Calculated properties

the reaction Ru(Me-amd)(CO)* → Ru(Me-amd)* + CO* on Ru(10-11), Me-amd: N,N'-dimethylacetamidinate by optB88-vdW//rev-vdW-DF2 (remark: the same calculation in rev-vdW-DF2 missed its lab check; close to its periodic image, so may depend on the cell's size) -> reaction barrier measured from the adsorbed reactant 0.41 eV